Calculated properties

compound; symmetry; functional; result
Ag₇BiSe₆; R3; r2SCAN meta-GGA; "plasma frequency 1.58 eV; root-mean-square Fermi velocity 1.86 ×10⁵ m/s; bulk resistivity × electron mean free path 39.4 ×10⁻¹⁶ Ω m²; minimum plasma frequency 1.27 eV; highest plasma frequency ωp in any direction 1.72 eV; ρλ product along the best axis 34.5 ×10⁻¹⁶ Ω m²"
Y6ZnBi2; P-62m; r2SCAN+rVV10; "plasma frequency 1.77 eV; root-mean-square Fermi velocity 3.07 ×10⁵ m/s; bulk resistivity × electron mean free path 51.2 ×10⁻¹⁶ Ω m²; minimum plasma frequency 1.22 eV; highest plasma frequency ωp in any direction 2.53 eV; ρλ product along the best axis 25.0 ×10⁻¹⁶ Ω m²"
La4PdGa12; Im-3m; r2SCAN meta-GGA; "plasma frequency 3.63 eV; root-mean-square Fermi velocity 5.89 ×10⁵ m/s; bulk resistivity × electron mean free path 23.3 ×10⁻¹⁶ Ω m²"
Zr₅P₂Te₄; R3̄m; r2SCAN+rVV10; "plasma frequency 2.05 eV; root-mean-square Fermi velocity 3.59 ×10⁵ m/s; bulk resistivity × electron mean free path 50.2 ×10⁻¹⁶ Ω m²; minimum plasma frequency 1.00 eV; highest plasma frequency ωp in any direction 2.40 eV; ρλ product along the best axis 37.4 ×10⁻¹⁶ Ω m²"
Mg₅Pt₁₀Si₁₆; F4̄3m; r2SCAN meta-GGA; "plasma frequency 1.63 eV; root-mean-square Fermi velocity 2.90 ×10⁵ m/s; bulk resistivity × electron mean free path 60.1 ×10⁻¹⁶ Ω m²"
La₄As₂N₂Se; C2/m; r2SCAN+rVV10; "plasma frequency 0.34 eV; root-mean-square Fermi velocity 1.94 ×10⁵ m/s; bulk resistivity × electron mean free path 873 ×10⁻¹⁶ Ω m²; minimum plasma frequency 0.26 eV; highest plasma frequency ωp in any direction 0.41 eV; ρλ product along the best axis 614 ×10⁻¹⁶ Ω m²"
Pd6Zn5; Immm; r2SCAN meta-GGA; "plasma frequency 5.30 eV; root-mean-square Fermi velocity 8.99 ×10⁵ m/s; bulk resistivity × electron mean free path 17.2 ×10⁻¹⁶ Ω m²; minimum plasma frequency 5.05 eV; highest plasma frequency ωp in any direction 5.52 eV; ρλ product along the best axis 16.7 ×10⁻¹⁶ Ω m²"
Mg₃Rh₅P₂; P4/mbm; r2SCAN meta-GGA; "plasma frequency 3.79 eV; root-mean-square Fermi velocity 5.42 ×10⁵ m/s; bulk resistivity × electron mean free path 20.1 ×10⁻¹⁶ Ω m²; minimum plasma frequency 2.11 eV; highest plasma frequency ωp in any direction 5.85 eV; ρλ product along the best axis 8.99 ×10⁻¹⁶ Ω m²"
Ho2CoGe2; C2/m; r2SCAN meta-GGA; "plasma frequency 1.63 eV; root-mean-square Fermi velocity 1.85 ×10⁵ m/s; bulk resistivity × electron mean free path 38.6 ×10⁻¹⁶ Ω m²; minimum plasma frequency 1.21 eV; highest plasma frequency ωp in any direction 1.85 eV; ρλ product along the best axis 30.4 ×10⁻¹⁶ Ω m²"
LaIr₂GaGe; P4/nmm; r2SCAN meta-GGA; "plasma frequency 3.96 eV; root-mean-square Fermi velocity 4.36 ×10⁵ m/s; bulk resistivity × electron mean free path 14.7 ×10⁻¹⁶ Ω m²; minimum plasma frequency 3.15 eV; highest plasma frequency ωp in any direction 4.31 eV; ρλ product along the best axis 12.8 ×10⁻¹⁶ Ω m²"
ScNb₆Sn₅; R3̄m; r2SCAN meta-GGA; "plasma frequency 1.75 eV; root-mean-square Fermi velocity 2.53 ×10⁵ m/s; bulk resistivity × electron mean free path 45.9 ×10⁻¹⁶ Ω m²; minimum plasma frequency 1.03 eV; highest plasma frequency ωp in any direction 2.01 eV; ρλ product along the best axis 36.5 ×10⁻¹⁶ Ω m²"
MgAuZn; I4mm; r2SCAN meta-GGA; "plasma frequency 7.73 eV; root-mean-square Fermi velocity 12.2 ×10⁵ m/s; bulk resistivity × electron mean free path 10.2 ×10⁻¹⁶ Ω m²; minimum plasma frequency 7.60 eV; highest plasma frequency ωp in any direction 7.80 eV; ρλ product along the best axis 10.1 ×10⁻¹⁶ Ω m²"